First-principles data

Formula	Space group	Case	Theory	Remark	Result
CaNSr (110)	P2/m	12.6 Å thick film	PBEsol	-	density of electronic states g(E) within roughly 0.2 eV on either side of the Fermi level 0.372 states/eV per atom
CoFe4Mn2Ni	P4mm	-	MEAM (force field)	doubtful: it relaxed to a cell whose proportions differ from the given one's by over 8%	enthalpy of mixing ΔH_mix from the P4mm end members MnFe2Co and MnFe2Ni 1.338 meV per atom